When the Sn_Si defect in alpha-quartz silica (charge -1, spin 1/2, about C1 symmetry, nucleus: Sn with 4 O at 1.98 to 2.07 Å, part of the defect and with the most spin) is calculated with DD-PBE0 on HSE06 geometries (remark: a lower, rearranged state exists), the net spin on the atom (in its Voronoi cell) is 0.461 electrons.

We ran transition-state theory on optB88-vdW//r²SCAN+rVV10 (no better than guessing on published processes) on the initial uptake of bis(tert-butylimido)bis(dimethylamido)molybdenum after the inhibitor aniline (100 Pa; a layer with a one-molecule gap in each cell wherever it stays) on bare Mo(110) versus amorphous SiO2 with 4.1 OH per nm² (precursor at 10 Pa) (remark: r2SCAN+rVV10 missed its lab check on sticking probabilities; first steps on ideal surfaces, not a film's selectivity; one patch of a glass that a learned potential made; the limits are for a further step that takes 1 s or no time; the slab has a lower form; this approach missed its lab check on selectivity; uptake on Mo(110) is rough; uptake on SiO2 may be too high) and found that its lower limit of log10 of the uptake rate on Mo(110) over that on SiO2 (250 °C) is -5.1, its lower limit of log10 of the uptake rate on Mo(110) over that on SiO2 (350 °C) is -8.0, its upper limit of log10 of the uptake rate on Mo(110) over that on SiO2 (250 °C) is -0.7 and its upper limit of log10 of the uptake rate on Mo(110) over that on SiO2 (350 °C) is -2.1.